Simulation summary

HSE gives TiBe5 in P6/mmm (using the Be5Hf cell parameters) an average DOS within approximately ±0.2 eV of the Fermi level of 0.252 states/eV per atom.

TPSS predicts that AlInN2 in P3m1 (+0.5% (11-20) biaxial strain) has a calculated lowest direct bandgap of 0.834 eV. In experiments on Al0.5In0.5N (alloy, wurtzite, P63mc), the optical gap is 2.56 eV (film, sputtered on sapphire, degenerate n-type 10^20-10^21 cm-3, Burstein-Moss shifted).

r²SCAN predicts that TcKRb2O4 in I-4 (P = 5 GPa) has a low-frequency dielectric constant of 6.8.

MS0 predicts that Pd2IrNb3 in P4/mmm has a calculated energy band gap of 0.00 eV.

PET-OMat-S (machine-learned potential) predicts that Ni2RuPtSi2 in P4mm has an E_form of -0.54 eV atom⁻¹.

r²SCAN gives Zn2Cu2SrBa in P-3m1 a direction-averaged Drude plasma frequency of 4.606 eV, a free-carrier plasma energy in the ab plane of 5.253 eV, a Drude plasma frequency for light polarized along c of 2.909 eV, a (ρλ)_avg over directions of 17.51 10⁻¹⁶ Ω m², a bulk resistivity × MFP, basal plane of 13.90 10⁻¹⁶ Ω m² and a ρ_0 × λ (∥ c) of 36.44 10⁻¹⁶ Ω m².

HSE06+D3(BJ) predicts that BiSbSTe2 in C2/m has a volume per atom of 29.2 Å³ per atom.

r2SCAN+rVV10 gives GeSeSO8 in Cm an E_form of -1.07 eV atom⁻¹.